MACE-MPA-0 (machine-learned potential) gives the (112̄0) face of LaRuSbO₆ (space group P312) (t_film = 7.9 Å) an E_surf of 1.1 J m⁻².
DFT (LDA) gives the (100) face of BaMgBiH (space group P4/nmm) (t_film = 9.4 Å) (remark: doubtful: it includes the strain energy of another functional's geometry) an E_surf of 0.7 J m⁻².
WC gives the (112̄0) face of Ba₂NiGe (space group R3m) (t_film = 6.4 Å) (remark: doubtful: it includes the strain energy of another functional's geometry) an E_surf of 0.8 J m⁻².
SevenNet-0 (machine-learned potential) gives the (010) face of Hf₂CoSn (space group P2₁/m) (t_film = 5.4 Å) an E_surf of 1.6 J m⁻².
r2SCAN+SOC gives the (0001) face of indium(I) selenide (space group P6₃/mmc) (t_film = 16.9 Å) an E_surf of 0.2 J m⁻².
MEAM (force field) gives the (001) surface of Pt2Cu3 (space group P42/m) (7.6 Å film) an E_surf of 1.8 J m⁻².
DFT-HSE06 predicts that the (100) face of Np₂Pd₂In (space group P4/mbm) (t_film = 3.8 Å) (remark: not the ground state; doubtful: it includes the strain energy of another functional's geometry) has an E_surf of 1.1 J m⁻².
DFT (LDA) predicts that the (10-10) surface of MgTiN2 (space group R-3m) (5.2 Å film) (remark: doubtful: it includes the strain energy of another functional's geometry) has an E_surf of 3.1 J m⁻².
MACE-MPA-0 (machine-learned potential) gives the (0001) face of ScPt₃Ga₃ (space group R3̄) (t_film = 11.7 Å) an E_surf of 1.1 J m⁻².
DFT-r2SCAN gives the (110) face of TiTa₂Ru₄Al (space group P4/mmm) (t_film = 4.4 Å) an E_surf of 2.4 J m⁻².
DFT-PBEsol predicts that the (11-20) surface of Mo2CoNiSi2 (space group R3m) (7.7 Å film) has an E_surf of 2.1 J m⁻².
BEEF-vdW predicts that the (100) surface of NaMg2InSe4 (space group I-42m) (6.2 Å film) (remark: doubtful: it includes the strain energy of another functional's geometry) has an E_surf of 0.6 J m⁻².
DFT-r2SCAN predicts that the (100) face of tetragonal sodium thioantimonate (t_film = 10.6 Å) has an E_surf of 0.3 J m⁻².
EAM (force field) predicts that the (100) face of MgPd₈ (space group I4/mmm) (t_film = 8.2 Å) has an E_surf of 1.7 J m⁻².
HSEsol predicts that the (100) surface of CdHg4Se2Te3 (space group I-4m2) (6.8 Å film) (remark: doubtful: it includes the strain energy of another functional's geometry) has an E_surf of 0.2 J m⁻².
DFT-r2SCAN gives the (010) face of Mg₃Se₂Te (space group Cc) (t_film = 6.5 Å) an E_surf of 0.5 J m⁻².
DFT-PBEsol predicts that the (001) surface of Ti2MoGe2Si4 (space group C222) (19.6 Å film) has an E_surf of 2.2 J m⁻².
PET-OMAD-S (machine-learned potential) gives the (100) face of BaPd₂InGe (space group P4/nmm) (t_film = 6.7 Å) an E_surf of 0.7 J m⁻².
DFT-PBEsol predicts that the (010) surface of NbVO5 (space group P21/m) (9.2 Å film) has an E_surf of 0.7 J m⁻².
DFT-PBEsol predicts that the (0001) surface of Ni3Au2In2 (space group R-3m) (20.0 Å film) has an E_surf of 1.3 J m⁻².
HISS gives the (111) face of Y₆Al₂O (space group Fm3̄m) (t_film = 16.4 Å) (remark: doubtful: it includes the strain energy of another functional's geometry) an E_surf of 1.1 J m⁻².
r2SCAN+rVV10 gives the (100) face of TiV₆Mn₂ (space group C2/m) (t_film = 13.2 Å) an E_surf of 3.6 J m⁻².
DFT-PBEsol predicts that the (112̄0) face of MgHg₂Zn₂Te₅ (space group R3m) (t_film = 4.5 Å) has an E_surf of 0.2 J m⁻².
DFT-r2SCAN gives the (010) face of Ag₅SnSe₆ (space group C2/m) (t_film = 17.3 Å) an E_surf of 0.5 J m⁻².